First-principles data

Hf$_2$ScSb [I$\bar{4}$, tetragonal] by r2SCAN+rVV10 => G-modulus 53 GPa, Young's modulus E 136 GPa
Zn4BeS5 [I-4] by r2SCAN meta-GGA => high-frequency dielectric constant ε$_∞$ (r2SCAN) 5.35
MgCa$_{26}$F$_{54}$ [Fm$\bar{3}$m, cubic] by r2SCAN meta-GGA => density 3.24 g/cm³, decomposition energy ΔE$_d$ (compound minus competing phases) 11 meV atom⁻¹, E$_{coh}$ 5.48 eV per atom
Mn$_3$LiO$_6$ (201) [Cm, monoclinic] by r2SCAN meta-GGA => surface formation energy 0.53 J m-2
CrCu$_7$Y$_{24}$O$_{48}$ [P$\bar{1}$, triclinic] by r2SCAN+U (remark: the magnetic order is undecided) => magnetization M 0.04 Bohr magnetons per atom
Zr5Ti7O24 [Pc] by r2SCAN meta-GGA => magnetization M 0.00 Bohr magnetons per atom
Cu2 Dy1 Ge2(104) surface [#139] by r2SCAN meta-GGA => surface formation energy 1.19 J m-2
Ga$_4$Fe (100) [Im$\bar{3}$m, cubic] by r2SCAN meta-GGA (remark: on (100), with the saddle 0.07 eV below the gas) => r2SCAN activation energy for H$_2$O dissociation from the gas phase 0.00 eV